Computed values

crystal  space group  case  method  E_surf [J/m²]
CuGa₁₅As₁₅I (130) surface  Cm  -  r²SCAN  0.53
Ca4ScGaAl2O10  P21/c  (001) surface  r²SCAN  1.42
ternary skutterudite Rh2Ge3Se3  R-3  (31-42) surface  r²SCAN  1.05
MgPtGe (101̄1) surface  P6̄2m  -  r²SCAN  1.02